First-principles data

Formula & System & Functional & Remark & Result \\
\hline
(2×1)-reconstructed Si(100) surface with each dimer atom capped by a single F & etch step (*Si)2(*SiF)Si• + XeF2(g) → (*Si)2(*SiF)SiF + XeF(g) (the dangling bond taking F from XeF2), simulation box with 1.18 nm² in-plane area & r²SCAN+rVV10 & - & change in outward dipole moment per cell after the reaction step and removal of any gaseous product, relative to the surface before the step -0.12 e Å \\
amorphous SiO$_2$ with a free OH density of 1.4 nm⁻² & etch step (*O)3Si(OH) + HCl(g) → (*O)2SiCl(OH) + *OH (HCl breaking the Si-O back bond), initial d(Si-O) = 1.62, 1.64, 1.64, 1.66 Å at the reacting Si, 1.66 Å bond broken, cell area 1.45 nm² & r²SCAN+rVV10 & one patch of a glass that a learned potential made; one site of one small amorphous model; other bonds change too; the surface is metastable, as it has a lower form & outward dipole moment of the cell at the TS relative to the unreacted surface -0.23 e Å; change Δp in the outward component of the cell's electric dipole moment from the starting surface to the final state with products adsorbed -0.05 e Å \\
(111)-oriented germanium in which every top surface atom carries one H atom & etch step (*Ge)3GeH + HF(g) → (*Ge)3GeF + H2(g) (HF replacing H), simulation box with 1.25 nm² in-plane area & r²SCAN+rVV10 & - & outward dipole moment of the cell at the TS relative to the unreacted surface -0.15 e Å; partial atomic charge (Hirshfeld) of the reacting Ge in the transition structure 0.17 e; partial atomic charge (Hirshfeld) of the reacting F in the transition structure -0.25 e; change in outward dipole moment per cell after the reaction step and removal of any gaseous product, relative to the surface before the step -0.21 e Å \\